Computed values

r2SCAN run on W3Ge2 [C2/m] finished: density = 12.26 g/cm³, energy above competing phases = 105 meV/atom, cohesive energy = 6.23 eV/atom, states at Fermi level = 0.36 per eV per atom
r²SCAN+U run on trirutile CoTa2O6 finished: density = 8.31 g/cm³, energy above competing phases = -42 meV/atom
r2SCAN run on Gd1 Ni2 O4 [No. 227] finished: density = 6.88 g/cm³, energy above competing phases = 197 meV/atom, cohesive energy = 5.42 eV/atom, states at Fermi level = 0.56 per eV per atom
r2SCAN run on Ca3 Sc1 [No. 217] finished: density = 1.81 g/cm³, energy above competing phases = 133 meV/atom, cohesive energy = 2.44 eV/atom, states at Fermi level = 0.86 per eV per atom
r2SCAN run on Fe4 Ni1 Pt2 [No. 139] finished: density = 12.29 g/cm³, energy above competing phases = 63 meV/atom, cohesive energy = 5.14 eV/atom, states at Fermi level = 0.65 per eV per atom
r²SCAN+rVV10 run on Ni2 S1 Se1 [No. 81] finished: density = 6.12 g/cm³, energy above competing phases = 107 meV/atom, cohesive energy = 4.23 eV/atom, states at Fermi level = 0.08 per eV per atom
r²SCAN+rVV10 run on Ba1 S3 Ti1 [No. 33] finished: density = 4.13 g/cm³, energy above competing phases = 40 meV/atom, cohesive energy = 5.21 eV/atom
r²SCAN+rVV10 run on Mn2 Nb1 [No. 194] finished: density = 7.76 g/cm³, energy above competing phases = -36 meV/atom, cohesive energy = 4.63 eV/atom, states at Fermi level = 0.77 per eV per atom